According to PBEsol, a neutral Co vacancy (next to 10 Co and 2 Ir) in IrCo7 (space group Fm-3m) (32-atom cell, Ir-rich) has a defect formation energy of 2.1 eV.
At the PET-OMat-S (machine-learned potential) level, a neutral missing bismuth atom (v_Bi) in BiNa2Cs (space group Pmmn) (pure-element reservoirs, 32-atom supercell) shows a defect formation energy of 2.0 eV.
At the PBEsol level, a neutral missing barium atom (v_Ba) in PdBaSb2 (space group P2_1/m) (pure-element reservoirs, 32-atom supercell) shows a defect formation energy of 3.7 eV.
At the MACE-MPA-0 (machine-learned potential) level, neutral zirconium on the tin site (Zr_Sn) in Sn2MnZr6 (space group P-62m) (pure-element reservoirs, 27-atom supercell) (remark: doubtful: it relaxed to a cell whose proportions differ from the given one's by over 8%) shows a defect formation energy of 2.3 eV.
According to PBEsol, a neutral In interstitial in Mg9In2Sn (space group P4/mmm) (24-atom cell, from the pure elements) (remark: doubtful) has a defect formation energy of 2.4 eV.
At the PET-OMat-S (machine-learned potential) level, a neutral missing nitrogen atom (v_N) (4-fold site) in TaLaN2O (space group Pmc2_1) (pure-element reservoirs, 40-atom supercell) shows a defect formation energy of 2.9 eV.
At the HSE06 level, a neutral missing platinum atom (v_Pt) (9-fold site) in Pt4Ca3Si2 (space group C2/m) (pure-element reservoirs, 27-atom supercell) (remark: doubtful: it includes the strain energy of another functional's geometry) shows a defect formation energy of 1.8 eV.
According to PET-OMat-S (machine-learned potential), neutral germanium on the zinc site (Ge_Zn) in ZnMgSrGe2 (space group I-4m2) (pure-element reservoirs, 25-atom supercell) has a defect formation energy of 0.6 eV.